Relaxed structures from a DFT study of N on Se's site next to a vacancy of Se in WSe2 (P63/mmc); 2H polytype, at the measured lattice

They can include metastable forms, forms that only their symmetry keeps from distorting, and reference structures, such as a clean host or a free molecule. Many lattices were held, and may come from another functional. Learned potentials proposed many of the starting structures, and made any amorphous part.

A supercell with the defect (1 N, 46 Se and 24 W atoms, charge +1), relaxed in r2SCAN:
71
Lattice="-9.846 5.6846 0 -9.846 -5.6846 0 3.282 0 12.96" pbc="T T T"
Se -8.2 -4.738 1.563
Se -13.137 -1.945 1.564
Se -9.829 -1.89 1.594
Se -6.523 -1.864 1.566
Se -3.309 -1.867 1.571
Se -14.765 0.924 1.589
Se -11.482 0.943 1.563
Se -8.156 0.958 1.567
Se -1.685 0.954 1.566
Se -6.549 3.743 1.57
Se -9.864 3.799 1.585
W -9.846 -3.813 3.233
W -6.568 -3.779 3.234
W -14.761 -0.996 3.243
W -11.502 -0.946 3.234
W -8.155 -0.926 3.238
W -4.916 -0.924 3.246
W -1.674 -0.927 3.248
W -13.109 1.9 3.234
W -9.836 1.881 3.233
W -6.534 1.878 3.244
W -3.3 1.879 3.242
W -8.19 4.74 3.232
N -4.919 0.944 3.788
Se -8.201 -4.741 4.91
Se -13.132 -1.953 4.919
Se -9.831 -1.891 4.883
Se -6.517 -1.864 4.917
Se -3.321 -1.871 4.916
Se -14.767 0.934 4.885
Se -11.48 0.944 4.911
Se -8.151 0.967 4.914
Se -1.688 0.966 4.919
Se -6.557 3.735 4.911
Se -9.85 3.79 4.887
Se -9.852 -3.785 8.05
Se -1.65 -0.946 8.05
Se -6.569 -3.786 8.057
Se -14.776 -0.944 8.056
Se -11.495 -0.945 8.056
Se -8.211 -0.943 8.057
Se -4.932 -0.936 8.057
Se -13.136 1.899 8.057
Se -9.853 1.897 8.055
Se -6.565 1.893 8.058
Se -3.298 1.896 8.053
Se -8.21 4.739 8.053
W -8.215 -4.734 9.718
W -13.137 -1.895 9.721
W -9.855 -1.894 9.72
W -6.571 -1.891 9.722
W -3.291 -1.889 9.721
W -14.777 0.95 9.723
W -11.495 0.95 9.722
W -8.212 0.951 9.723
W -4.93 0.95 9.731
W -1.65 0.951 9.71
W -9.856 3.794 9.718
W -6.571 3.79 9.722
Se -9.858 -3.79 11.382
Se -6.573 -3.788 11.387
Se -14.774 -0.945 11.388
Se -11.494 -0.946 11.386
Se -8.213 -0.945 11.387
Se -4.928 -0.946 11.391
Se -1.647 -0.936 11.383
Se -13.133 1.9 11.387
Se -9.853 1.902 11.386
Se -6.572 1.899 11.392
Se -3.279 1.895 11.388
Se -8.213 4.742 11.383

A supercell with the defect (1 N, 46 Se and 24 W atoms, charge +1), relaxed in HSE06:
71
Lattice="-9.846 5.6846 0 -9.846 -5.6846 0 3.282 0 12.96" pbc="T T T"
Se -8.198 -4.741 1.575
Se -13.131 -1.943 1.577
Se -9.825 -1.892 1.608
Se -6.522 -1.872 1.579
Se -3.305 -1.874 1.585
Se -14.763 0.92 1.603
Se -11.48 0.941 1.575
Se -8.161 0.957 1.582
Se -1.676 0.953 1.581
Se -6.551 3.745 1.585
Se -9.864 3.798 1.6
W -9.84 -3.815 3.236
W -6.567 -3.784 3.236
W -14.759 -1 3.245
W -11.498 -0.946 3.236
W -8.152 -0.927 3.24
W -4.914 -0.927 3.245
W -1.673 -0.928 3.25
W -13.107 1.895 3.236
W -9.838 1.88 3.235
W -6.534 1.876 3.244
W -3.298 1.877 3.242
W -8.19 4.739 3.235
N -4.917 0.942 3.76
Se -8.198 -4.743 4.901
Se -13.123 -1.953 4.906
Se -9.826 -1.892 4.872
Se -6.511 -1.871 4.905
Se -3.32 -1.878 4.904
Se -14.764 0.928 4.874
Se -11.479 0.942 4.901
Se -8.154 0.968 4.902
Se -1.682 0.969 4.907
Se -6.56 3.734 4.9
Se -9.851 3.789 4.877
Se -9.853 -3.782 8.063
Se -6.572 -3.785 8.068
Se -14.778 -0.942 8.068
Se -11.496 -0.943 8.068
Se -8.213 -0.941 8.068
Se -4.933 -0.935 8.069
Se -1.651 -0.944 8.063
Se -13.138 1.9 8.068
Se -9.854 1.9 8.068
Se -6.569 1.896 8.07
Se -3.299 1.898 8.066
Se -8.214 4.742 8.067
W -8.216 -4.732 9.719
W -13.138 -1.893 9.721
W -9.856 -1.891 9.72
W -6.573 -1.889 9.721
W -3.293 -1.888 9.72
W -14.779 0.952 9.722
W -11.497 0.952 9.721
W -8.214 0.953 9.722
W -4.933 0.953 9.729
W -1.652 0.953 9.712
W -9.858 3.796 9.719
W -6.574 3.793 9.721
Se -9.859 -3.787 11.371
Se -6.574 -3.785 11.373
Se -14.777 -0.943 11.374
Se -11.496 -0.944 11.373
Se -8.214 -0.943 11.373
Se -4.931 -0.943 11.376
Se -1.65 -0.935 11.371
Se -13.135 1.901 11.373
Se -9.855 1.902 11.373
Se -6.575 1.902 11.378
Se -3.283 1.898 11.375
Se -8.215 4.743 11.371

A supercell with the defect (1 N, 46 Se and 24 W atoms, charge +1), relaxed in PBEsol:
71
Lattice="-9.846 5.6846 0 -9.846 -5.6846 0 3.282 0 12.96" pbc="T T T"
Se -8.198 -4.738 1.557
Se -13.132 -1.941 1.563
Se -9.827 -1.891 1.588
Se -6.523 -1.869 1.565
Se -3.303 -1.871 1.569
Se -14.762 0.923 1.583
Se -11.479 0.942 1.558
Se -8.16 0.958 1.566
Se -1.677 0.953 1.565
Se -6.548 3.747 1.569
Se -9.862 3.799 1.58
W -9.841 -3.812 3.232
W -6.566 -3.782 3.233
W -14.758 -0.993 3.243
W -11.497 -0.945 3.233
W -8.157 -0.929 3.237
W -4.912 -0.913 3.244
W -1.668 -0.929 3.249
W -13.106 1.898 3.233
W -9.835 1.882 3.233
W -6.521 1.872 3.242
W -3.307 1.872 3.24
W -8.188 4.74 3.231
N -4.916 0.943 3.829
Se -8.198 -4.742 4.913
Se -13.126 -1.95 4.917
Se -9.83 -1.892 4.887
Se -6.516 -1.868 4.915
Se -3.317 -1.876 4.916
Se -14.764 0.936 4.889
Se -11.478 0.944 4.914
Se -8.153 0.966 4.912
Se -1.68 0.967 4.917
Se -6.558 3.736 4.91
Se -9.844 3.789 4.892
Se -9.854 -3.784 8.045
Se -1.653 -0.945 8.045
Se -8.212 4.739 8.049
Se -6.571 -3.785 8.053
Se -14.779 -0.944 8.052
Se -11.498 -0.944 8.052
Se -8.212 -0.942 8.053
Se -4.935 -0.937 8.056
Se -13.138 1.899 8.053
Se -9.855 1.897 8.052
Se -6.57 1.895 8.058
Se -3.3 1.898 8.052
W -8.217 -4.734 9.717
W -13.139 -1.893 9.722
W -9.858 -1.892 9.719
W -6.573 -1.891 9.723
W -3.294 -1.89 9.72
W -14.78 0.95 9.723
W -11.498 0.95 9.722
W -8.215 0.952 9.724
W -4.933 0.951 9.731
W -1.653 0.952 9.71
W -9.859 3.795 9.716
W -6.575 3.791 9.723
Se -9.859 -3.788 11.384
Se -6.576 -3.788 11.39
Se -14.777 -0.944 11.392
Se -11.496 -0.946 11.39
Se -8.216 -0.946 11.39
Se -4.93 -0.945 11.395
Se -1.65 -0.937 11.384
Se -13.136 1.899 11.39
Se -9.856 1.903 11.39
Se -6.575 1.9 11.396
Se -3.283 1.897 11.39
Se -8.217 4.743 11.386

A supercell with the defect (1 N, 46 Se and 24 W atoms, charge +1), relaxed in RPBE:
71
Lattice="-9.846 5.6846 0 -9.846 -5.6846 0 3.282 0 12.96" pbc="T T T"
Se -8.201 -4.735 1.539
Se -13.141 -1.943 1.541
Se -6.523 -1.859 1.542
Se -3.309 -1.86 1.546
Se -11.482 0.946 1.538
Se -8.153 0.96 1.544
Se -1.688 0.956 1.543
Se -6.546 3.743 1.548
Se -9.83 -1.889 1.569
Se -14.765 0.929 1.564
Se -9.861 3.802 1.558
W -9.848 -3.811 3.232
W -6.568 -3.774 3.233
W -14.761 -0.989 3.243
W -11.503 -0.944 3.232
W -8.159 -0.925 3.237
W -4.915 -0.911 3.248
W -1.671 -0.925 3.247
W -13.11 1.906 3.231
W -9.834 1.885 3.231
W -6.526 1.877 3.249
W -3.309 1.877 3.246
W -8.187 4.742 3.231
N -4.919 0.947 3.862
Se -8.202 -4.737 4.931
Se -13.132 -1.947 4.941
Se -9.834 -1.889 4.905
Se -6.518 -1.861 4.939
Se -3.318 -1.868 4.939
Se -14.766 0.942 4.909
Se -11.481 0.948 4.93
Se -8.156 0.968 4.936
Se -1.687 0.966 4.942
Se -6.557 3.74 4.936
Se -9.846 3.792 4.909
Se -9.852 -3.787 8.028
Se -6.57 -3.79 8.031
Se -14.775 -0.948 8.031
Se -11.494 -0.949 8.03
Se -8.211 -0.946 8.031
Se -4.932 -0.938 8.03
Se -1.65 -0.949 8.025
Se -13.135 1.896 8.03
Se -9.852 1.895 8.031
Se -6.565 1.89 8.029
Se -3.298 1.892 8.025
Se -8.211 4.737 8.029
W -8.216 -4.737 9.719
W -13.136 -1.9 9.719
W -9.855 -1.896 9.72
W -6.571 -1.894 9.719
W -3.291 -1.892 9.719
W -14.777 0.948 9.72
W -11.496 0.946 9.719
W -8.211 0.948 9.721
W -4.93 0.948 9.728
W -1.652 0.948 9.71
W -9.857 3.792 9.717
W -6.572 3.786 9.719
Se -9.859 -3.793 11.408
Se -6.572 -3.79 11.409
Se -14.774 -0.948 11.407
Se -11.494 -0.948 11.409
Se -8.211 -0.949 11.409
Se -4.928 -0.948 11.411
Se -1.648 -0.939 11.408
Se -13.132 1.896 11.408
Se -9.853 1.898 11.408
Se -6.571 1.896 11.414
Se -3.28 1.892 11.412
Se -8.212 4.737 11.405
